Crystal	Space group	System	Functional	Minimum In–In nearest-neighbor distance [Å]	Shortest In–Mo distance [Å]	Minimum Mo–Mo nearest-neighbor distance [Å]
cubic molybdenum	Im-3m	random distribution of In on the Mo sublattice, concentration of 12.0 per 100 host sites	GGA-PBEsol	2.78	2.72	2.51